According to r²SCAN, trigonal GaIn2N3 (space group P-3m1) (+1.5% uniaxial strain along [0001]) (remark: without LO-TO splitting) has a highest phonon wavenumber at q = 0 (without LO–TO splitting) of 576 cm-1.
According to HSE06, hexagonal titanium nitride (space group P-6m2) has an average DOS within approximately ±0.2 eV of the Fermi level of 0.124 states/eV per atom, an electron spin polarization in an energy window around EF of -25.70 % and a largest on-site spin moment of 0.648 Bohr magnetons.